DFT results

We ran scalar-relativistic r²SCAN on an isolated N⁰–Sc⁰ atom pair (lowest unrestricted SCF solution located) and found that its expectation value of S² (0.9 Å apart) is 0.47, its expectation value of S² (1 Å apart) is 0.21, its expectation value of S² (1.1 Å apart) is 0.00, its expectation value of S² (1.2 Å apart) is 0.00, its expectation value of S² (1.3 Å apart) is 0.00 and its expectation value of S² (1.4 Å apart) is 0.00.
When an isolated Na⁰–Kr⁰ atom pair (lowest unrestricted SCF solution located) is calculated with scalar-relativistic r²SCAN, the expectation value of S² (0.5 Å apart) is 0.75, the expectation value of S² (0.6 Å apart) is 0.76, the expectation value of S² (0.7 Å apart) is 0.76, the expectation value of S² (0.8 Å apart) is 0.76, the expectation value of S² (0.9 Å apart) is 0.76 and the expectation value of S² (1 Å apart) is 0.76.
We ran scalar-relativistic r²SCAN on an isolated Na⁰–Cl⁰ atom pair (lowest unrestricted SCF solution located) and found that its expectation value of S² (1.5 Å apart) is 0.00, its expectation value of S² (1.6 Å apart) is 0.00, its expectation value of S² (1.8 Å apart) is 0.00 and its expectation value of S² (2 Å apart) is 0.00.
When an isolated Mn⁰–Co⁰ atom pair (lowest unrestricted SCF solution located) is calculated with scalar-relativistic r²SCAN, the expectation value of S² (0.25 Å apart) is 6.00, the expectation value of S² (0.3 Å apart) is 2.01, the expectation value of S² (0.35 Å apart) is 2.02, the expectation value of S² (0.4 Å apart) is 2.01, the expectation value of S² (0.45 Å apart) is 0.00 and the expectation value of S² (0.5 Å apart) is 0.00.
When an isolated P⁰–Zr⁰ atom pair (lowest unrestricted SCF solution located) is calculated with scalar-relativistic r²SCAN, the expectation value of S² (1.1 Å apart) is 3.75, the expectation value of S² (1.2 Å apart) is 3.75, the expectation value of S² (1.3 Å apart) is 3.76, the expectation value of S² (1.4 Å apart) is 3.76, the expectation value of S² (1.5 Å apart) is 3.76 and the expectation value of S² (1.6 Å apart) is 1.05.
We ran scalar-relativistic r²SCAN on an isolated Ne⁰–S⁰ atom pair (lowest unrestricted SCF solution located) and found that its expectation value of S² (0.8 Å apart) is 0.00, its expectation value of S² (0.9 Å apart) is 0.00, its expectation value of S² (1 Å apart) is 0.00, its expectation value of S² (1.1 Å apart) is 0.00, its expectation value of S² (1.2 Å apart) is 0.00 and its expectation value of S² (1.3 Å apart) is 0.00.
We ran scalar-relativistic r²SCAN on an isolated Zn⁰–Hg⁰ atom pair (lowest unrestricted SCF solution located) and found that its expectation value of S² (2.4 Å apart) is 0.00, its expectation value of S² (2.6 Å apart) is 0.00 and its expectation value of S² (2.8 Å apart) is 0.00.
When an isolated V⁰–Au⁰ atom pair (lowest unrestricted SCF solution located) is calculated with scalar-relativistic r²SCAN, the expectation value of S² (0.3 Å apart) is 2.01, the expectation value of S² (0.35 Å apart) is 2.01, the expectation value of S² (0.4 Å apart) is 2.01, the expectation value of S² (0.45 Å apart) is 2.02, the expectation value of S² (0.5 Å apart) is 2.02 and the expectation value of S² (0.6 Å apart) is 6.01.
We ran scalar-relativistic r²SCAN on an isolated Al⁰–Sr⁰ atom pair (lowest unrestricted SCF solution located) and found that its expectation value of S² (0.5 Å apart) is 0.76, its expectation value of S² (0.6 Å apart) is 0.75, its expectation value of S² (0.7 Å apart) is 0.75, its expectation value of S² (0.8 Å apart) is 3.77, its expectation value of S² (0.9 Å apart) is 3.79 and its expectation value of S² (1 Å apart) is 3.80.
When an isolated Mo⁰–Ta⁰ atom pair (lowest unrestricted SCF solution located) is calculated with scalar-relativistic r²SCAN, the expectation value of S² (0.8 Å apart) is 0.76, the expectation value of S² (0.9 Å apart) is 0.75, the expectation value of S² (1 Å apart) is 0.75, the expectation value of S² (1.1 Å apart) is 0.75, the expectation value of S² (1.2 Å apart) is 0.75 and the expectation value of S² (1.3 Å apart) is 0.75.
We ran scalar-relativistic r²SCAN on an isolated F⁰–Sn⁰ atom pair (lowest unrestricted SCF solution located) and found that its expectation value of S² (1.1 Å apart) is 0.76, its expectation value of S² (1.2 Å apart) is 0.76, its expectation value of S² (1.3 Å apart) is 0.76, its expectation value of S² (1.4 Å apart) is 0.76, its expectation value of S² (1.5 Å apart) is 0.76 and its expectation value of S² (1.6 Å apart) is 0.76.
We ran scalar-relativistic r²SCAN on an isolated P⁰–Pd⁰ atom pair (lowest unrestricted SCF solution located) and found that its expectation value of S² (1.2 Å apart) is 3.76, its expectation value of S² (1.3 Å apart) is 3.76, its expectation value of S² (1.4 Å apart) is 3.76, its expectation value of S² (1.5 Å apart) is 3.76, its expectation value of S² (1.6 Å apart) is 3.76 and its expectation value of S² (1.8 Å apart) is 3.76.
We ran scalar-relativistic r²SCAN on an isolated Sr⁰–Cd⁰ atom pair (lowest unrestricted SCF solution located) and found that its expectation value of S² (0.7 Å apart) is 2.04, its expectation value of S² (0.8 Å apart) is 2.02, its expectation value of S² (0.9 Å apart) is 2.02, its expectation value of S² (1 Å apart) is 2.02, its expectation value of S² (1.1 Å apart) is 2.02 and its expectation value of S² (1.2 Å apart) is 2.02.
We ran scalar-relativistic r²SCAN on an isolated pair of neutral Rb and Rh atoms (lowest electronic state found, spin-unrestricted) and found that its expectation value of S² (1.3 Å apart) is 0.00, its expectation value of S² (1.4 Å apart) is 0.00, its expectation value of S² (1.5 Å apart) is 0.00, its expectation value of S² (1.6 Å apart) is 0.00, its expectation value of S² (1.8 Å apart) is 0.00 and its expectation value of S² (2 Å apart) is 0.00.
When an isolated F⁰–Na⁰ atom pair (lowest unrestricted SCF solution located) is calculated with scalar-relativistic r²SCAN, the expectation value of S² (0.1 Å apart) is 2.00, the expectation value of S² (0.125 Å apart) is 0.34, the expectation value of S² (0.15 Å apart) is 0.00, the expectation value of S² (0.2 Å apart) is 0.00, the expectation value of S² (0.25 Å apart) is 0.87 and the expectation value of S² (0.3 Å apart) is 6.00.
We ran scalar-relativistic r²SCAN on an isolated W⁰–Os⁰ atom pair (lowest unrestricted SCF solution located) and found that its expectation value of S² (1 Å apart) is 2.31, its expectation value of S² (1.1 Å apart) is 2.21, its expectation value of S² (1.2 Å apart) is 2.01, its expectation value of S² (1.3 Å apart) is 2.01, its expectation value of S² (1.4 Å apart) is 2.01 and its expectation value of S² (1.5 Å apart) is 2.01.
When an isolated Cu⁰–Hf⁰ atom pair (lowest unrestricted SCF solution located) is calculated with scalar-relativistic r²SCAN, the expectation value of S² (0.8 Å apart) is 3.76, the expectation value of S² (0.9 Å apart) is 3.77, the expectation value of S² (1 Å apart) is 3.77, the expectation value of S² (1.1 Å apart) is 3.77, the expectation value of S² (1.2 Å apart) is 3.78 and the expectation value of S² (1.3 Å apart) is 3.79.
We ran scalar-relativistic r²SCAN on an isolated Re⁰–Bi⁰ atom pair (lowest unrestricted SCF solution located) and found that its expectation value of S² (1.6 Å apart) is 2.02, its expectation value of S² (1.8 Å apart) is 1.01, its expectation value of S² (2 Å apart) is 2.17, its expectation value of S² (2.2 Å apart) is 2.44 and its expectation value of S² (2.4 Å apart) is 2.89.
When an isolated He⁰–Cl⁰ atom pair (lowest unrestricted SCF solution located) is calculated with scalar-relativistic r²SCAN, the expectation value of S² (1.2 Å apart) is 0.75, the expectation value of S² (1.3 Å apart) is 0.75, the expectation value of S² (1.4 Å apart) is 0.76, the expectation value of S² (1.5 Å apart) is 0.76, the expectation value of S² (1.6 Å apart) is 0.76 and the expectation value of S² (1.8 Å apart) is 0.76.
We ran scalar-relativistic r²SCAN on an isolated Cu⁰–As⁰ atom pair (lowest unrestricted SCF solution located) and found that its expectation value of S² (1.2 Å apart) is 2.01, its expectation value of S² (1.3 Å apart) is 2.01, its expectation value of S² (1.4 Å apart) is 2.01, its expectation value of S² (1.5 Å apart) is 2.01, its expectation value of S² (1.6 Å apart) is 2.01 and its expectation value of S² (1.8 Å apart) is 2.01.
We ran scalar-relativistic r²SCAN on an isolated pair of neutral Mn and Rb atoms (lowest electronic state found, spin-unrestricted) and found that its expectation value of S² (1.2 Å apart) is 2.01, its expectation value of S² (1.3 Å apart) is 2.01, its expectation value of S² (1.4 Å apart) is 1.00, its expectation value of S² (1.5 Å apart) is 2.10, its expectation value of S² (1.6 Å apart) is 2.19 and its expectation value of S² (1.8 Å apart) is 6.10.
When an isolated Cr⁰–Sn⁰ atom pair (lowest unrestricted SCF solution located) is calculated with scalar-relativistic r²SCAN, the expectation value of S² (1.3 Å apart) is 6.20, the expectation value of S² (1.4 Å apart) is 6.46, the expectation value of S² (1.5 Å apart) is 6.44, the expectation value of S² (1.6 Å apart) is 6.48, the expectation value of S² (1.8 Å apart) is 6.68 and the expectation value of S² (2 Å apart) is 6.99.
When an isolated Kr⁰–Ru⁰ atom pair (lowest unrestricted SCF solution located) is calculated with scalar-relativistic r²SCAN, the expectation value of S² (2.4 Å apart) is 6.01, the expectation value of S² (2.6 Å apart) is 6.00, the expectation value of S² (2.8 Å apart) is 6.00, the expectation value of S² (3 Å apart) is 6.00 and the expectation value of S² (3.25 Å apart) is 6.00.
When an isolated pair of neutral Li and As atoms (lowest electronic state found, spin-unrestricted) is calculated with scalar-relativistic r²SCAN, the expectation value of S² (0.1 Å apart) is 0.00, the expectation value of S² (0.125 Å apart) is 0.00, the expectation value of S² (0.15 Å apart) is 0.00, the expectation value of S² (0.2 Å apart) is 0.00, the expectation value of S² (0.25 Å apart) is 0.00 and the expectation value of S² (0.3 Å apart) is 0.00.
We ran scalar-relativistic r²SCAN on an isolated pair of neutral Te and Pt atoms (lowest electronic state found, spin-unrestricted) and found that its expectation value of S² (0.4 Å apart) is 2.01, its expectation value of S² (0.45 Å apart) is 0.00, its expectation value of S² (0.5 Å apart) is 0.00, its expectation value of S² (0.6 Å apart) is 2.02, its expectation value of S² (0.7 Å apart) is 0.00 and its expectation value of S² (0.8 Å apart) is 0.00.
When an isolated Be⁰–In⁰ atom pair (lowest unrestricted SCF solution located) is calculated with scalar-relativistic r²SCAN, the expectation value of S² (0.4 Å apart) is 0.76, the expectation value of S² (0.45 Å apart) is 0.76, the expectation value of S² (0.5 Å apart) is 0.76, the expectation value of S² (0.6 Å apart) is 3.76, the expectation value of S² (0.7 Å apart) is 3.76 and the expectation value of S² (0.8 Å apart) is 3.75.
We ran scalar-relativistic r²SCAN on an isolated Kr⁰–Sn⁰ atom pair (lowest unrestricted SCF solution located) and found that its expectation value of S² (0.7 Å apart) is 2.02, its expectation value of S² (0.8 Å apart) is 2.02, its expectation value of S² (0.9 Å apart) is 2.02, its expectation value of S² (1 Å apart) is 2.01, its expectation value of S² (1.1 Å apart) is 2.01 and its expectation value of S² (1.2 Å apart) is 2.01.
We ran scalar-relativistic r²SCAN on an isolated Mg⁰–Fe⁰ atom pair (lowest unrestricted SCF solution located) and found that its expectation value of S² (0.45 Å apart) is 0.00, its expectation value of S² (0.5 Å apart) is 0.00, its expectation value of S² (0.6 Å apart) is 0.00, its expectation value of S² (0.7 Å apart) is 0.00, its expectation value of S² (0.8 Å apart) is 0.00 and its expectation value of S² (0.9 Å apart) is 0.00.
We ran scalar-relativistic r²SCAN on an isolated pair of neutral Ne and Sn atoms (lowest electronic state found, spin-unrestricted) and found that its expectation value of S² (1.8 Å apart) is 2.01, its expectation value of S² (2 Å apart) is 2.01, its expectation value of S² (2.2 Å apart) is 2.01, its expectation value of S² (2.4 Å apart) is 2.01, its expectation value of S² (2.6 Å apart) is 2.01 and its expectation value of S² (2.8 Å apart) is 2.01.
When an isolated Ru⁰–Os⁰ atom pair (lowest unrestricted SCF solution located) is calculated with scalar-relativistic r²SCAN, the expectation value of S² (0.9 Å apart) is 6.07, the expectation value of S² (1 Å apart) is 6.03, the expectation value of S² (1.1 Å apart) is 6.01, the expectation value of S² (1.2 Å apart) is 2.01, the expectation value of S² (1.3 Å apart) is 2.01 and the expectation value of S² (1.4 Å apart) is 2.01.
When an isolated C⁰–Sb⁰ atom pair (lowest unrestricted SCF solution located) is calculated with scalar-relativistic r²SCAN, the expectation value of S² (1.1 Å apart) is 0.76, the expectation value of S² (1.2 Å apart) is 0.76, the expectation value of S² (1.3 Å apart) is 0.76, the expectation value of S² (1.4 Å apart) is 0.77, the expectation value of S² (1.5 Å apart) is 0.78 and the expectation value of S² (1.6 Å apart) is 0.79.
We ran scalar-relativistic r²SCAN on an isolated He⁰–Sb⁰ atom pair (lowest unrestricted SCF solution located) and found that its expectation value of S² (0.1 Å apart) is 0.76, its expectation value of S² (0.125 Å apart) is 0.76, its expectation value of S² (0.15 Å apart) is 0.76, its expectation value of S² (0.2 Å apart) is 0.76, its expectation value of S² (0.25 Å apart) is 0.76 and its expectation value of S² (0.3 Å apart) is 0.76.